DFT results

At the HSE06 level, CdPt₅Sb [P4/mmm] shows a lowest zone-center optical phonon frequency (negative if imaginary) of 70.67 1/cm.
At the SevenNet-0 (machine-learned potential) level, SiTiN2O [I4mm] shows a lowest zone-center optical phonon frequency (negative if imaginary) of 217.1 1/cm.
At the PET-OMat-S (machine-learned potential) level, ZrTiZn [I4mm] shows a lowest zone-center optical phonon frequency (negative if imaginary) of 154.7 1/cm.
At the SevenNet-l3i5 (machine-learned potential) level, Zr₂CAs [P6₃/mmc] shows a lowest zone-center optical phonon frequency (negative if imaginary) of 87.48 1/cm.
At the PBEsol level, magnesium sulphate (MgSO₄) [I4̄] (-0.5% uniaxial strain along [001]) shows a lowest zone-center optical phonon frequency (negative if imaginary) of 81.40 1/cm.
According to r²SCAN, Be5Se2Te3 [I-4m2] (at 6 GPa) has a lowest zone-center optical phonon frequency (negative if imaginary) of 73.10 1/cm, an orientation-averaged phonon thermal conductivity at 300 K of 51.65 W/m·K, a κ_lat ⊥ c at 300 K of 60.96 W/m·K and a κl,avg (300 K, no isotope scattering) of 79.12 W/m·K.
At the PET-OMat-S (machine-learned potential) level, Mn₃Co [Pm3̄m] shows a lowest zone-center optical phonon frequency (negative if imaginary) of 196.4 1/cm.
At the r²SCAN level, ScNb₂Al [P4/mmm] shows a lowest zone-center optical phonon frequency (negative if imaginary) of 157.3 1/cm.
According to vdW-DF-C09, AsP [P-3m1] (remark: doubtful: it relaxed to a cell whose proportions differ from the given one's by over 8%) has a lowest zone-center optical phonon frequency (negative if imaginary) of 42.38 1/cm.
According to r²SCAN, Ba₄Zn₂Sb₃P [Cm] has a lowest zone-center optical phonon frequency (negative if imaginary) of 43.40 1/cm.
At the HSE06 level, K₄PtP₂S₈ [P1̄] shows a lowest zone-center optical phonon frequency (negative if imaginary) of 41.52 1/cm.
At the SevenNet-l3i5+D3(BJ) (machine-learned potential) level, LuAuO [P4/nmm] shows a lowest zone-center optical phonon frequency (negative if imaginary) of 39.09 1/cm.
According to r2SCAN+D3(BJ), CN₂OS₂ [P2₁2₁2₁] (at 1 GPa) has a lowest zone-center optical phonon frequency (negative if imaginary) of 52.12 1/cm.
According to MACE-MPA-0 (machine-learned potential), V₃Mo₃Sn₂ [R32] has a lowest zone-center optical phonon frequency (negative if imaginary) of 66.92 1/cm.
According to r²SCAN, Ba₂PdAuP₂ [P6̄m2] (at 2 GPa) has a lowest zone-center optical phonon frequency (negative if imaginary) of 64.76 1/cm.
At the PET-OMat-S (machine-learned potential) level, CdMg₄Se₄Te [Imm2] shows a lowest zone-center optical phonon frequency (negative if imaginary) of 35.84 1/cm.
According to PBEsol, Sr₃InO [Pm3̄m] (+1% biaxial strain in the (001) plane) has a lowest zone-center optical phonon frequency (negative if imaginary) of 81.31 1/cm, an ab-plane electron-phonon resistivity at 300 K of 91.50 μΩ·cm, a phonon-limited electrical resistivity ρc at 300 K of 86.44 μΩ·cm, a λe-ph of 0.512 and an electronic mean free path ℓ at 300 K of 3.377 nm.
At the PET-OMat-S+D3(BJ) (machine-learned potential) level, AgPbP [R3m] shows a lowest zone-center optical phonon frequency (negative if imaginary) of 38.54 1/cm.
According to r²SCAN, NaInSiF₆ [P312] has a lowest zone-center optical phonon frequency (negative if imaginary) of 31.91 1/cm, an ε∞ (isotropic average) of 2.196, a directionally averaged long-wavelength refractive index of 1.482 and a birefringence Δn (ne − no) of 0.008.
According to GFN1-xTB (tight binding), Al₃BP₃As [Pmm2] has a lowest zone-center optical phonon frequency (negative if imaginary) of 65.91 1/cm.
According to PBEsol, InGaAlVAs₄ [Pm] (+2.4% uniaxial strain along [100]) has a lowest zone-center optical phonon frequency (negative if imaginary) of 39.16 1/cm.
At the r2SCAN+D3(BJ)-ATM level, Rb2Cu2SSe [Amm2] (on the lattice of Cs2Cu2SSe) shows a lowest zone-center optical phonon frequency (negative if imaginary) of 31.64 1/cm, an ε∞ (isotropic average) of 3.791 and a directionally averaged long-wavelength refractive index of 1.947.
According to PBEsol, NbGaF6 [P312] (-0.8% biaxial strain in the (0001) plane) has a lowest zone-center optical phonon frequency (negative if imaginary) of 10.24 1/cm, an ε∞ (isotropic average) of 2.540, a directionally averaged long-wavelength refractive index of 1.594 and a birefringence Δn (ne − no) of 0.059.
According to PBEsol, A15 Nb₃Ir (+1% biaxial strain in the (001) plane) has a lowest zone-center optical phonon frequency (negative if imaginary) of 106.3 1/cm.
According to PBEsol, Ca₂AlTaO₆ [Fm3̄m] (on the lattice of Sr2AlTaO6) has a lowest zone-center optical phonon frequency (negative if imaginary) of -182.7 1/cm.
At the r²SCAN level, HgZn₂CdSSe₃ [Cm] shows a lowest zone-center optical phonon frequency (negative if imaginary) of 24.79 1/cm.
At the MACE-MPA-0 (machine-learned potential) level, LaNi₃Cu₂ [Cmmm] shows a lowest zone-center optical phonon frequency (negative if imaginary) of 78.22 1/cm.
According to PET-OMat-S (machine-learned potential), La3Zn2Ge [Cmmm] has a lowest zone-center optical phonon frequency (negative if imaginary) of 32.59 1/cm.
According to PBEsol, GaAl₃BP₅ [R3m] (on the lattice of GaAl3BAs5) has a lowest zone-center optical phonon frequency (negative if imaginary) of 67.93 1/cm.
According to PBEsol, ZnAl2GeN4 [Pm] (on the lattice of ZnAl2SnN4) has a lowest zone-center optical phonon frequency (negative if imaginary) of 140.7 1/cm.
At the PBEsol level, VMoSi₂C₄ [P3m1] shows a lowest zone-center optical phonon frequency (negative if imaginary) of 97.11 1/cm.
According to r²SCAN, HfPt₂In [P4/mmm] has a lowest zone-center optical phonon frequency (negative if imaginary) of 52.76 1/cm.